ScSeCl (space group Pmmn), sheet, 1 layer
functional: r2SCAN+D3(BJ)
formation enthalpy: -2.2 eV atom⁻¹

(100)-oriented monoclinic ordered In₀.₆Al₀.₄P surface (space group C2), 13.5 Å film
functional: MS0
conduction band minimum below the vacuum level: 4.0 eV

KCd2F5 (space group Immm), neutral F vacancy (3-fold site), 32-atom cell, from the pure elements
functional: GGA-PBEsol
defect formation energy: 4.4 eV

monoclinic Pd-Pt-Sn compound Pd₂PtSn₄ (space group C2/m)
functional: MACE-MPA-0 (machine-learned potential)
ΔH_mix relative to Pt₃Sn₄ (R3̄m) and Pd₃Sn₄ (R3̄m): 0.214 meV/atom

rhombohedral molybdenum indium fluoride (MoInF₆) (space group R3̄), Nb replacing Mo, 1 in 4
functional: HSE
remark: doubtful: two programs disagree under PBEsol
total spin moment ms of the cell: 11 μB

rhombohedral CdInPSe (space group R3m)
functional: r2SCAN+D4
volume: 27 A^3/atom

Mo₃S₂Se₄, neutral Se vacancy (site 1 of 4) in a sheet, 27-atom cell
functional: r²SCAN
remark: doubtful
VBM depth below vacuum: 5.5 eV

monoclinic barium lanthanum oxide (Ba₃LaO₄) (space group C2/m)
functional: r²SCAN
unit-cell parameter a: 12.76 Å
cell length b: 3.808 Å
c-axis length: 6.682 Å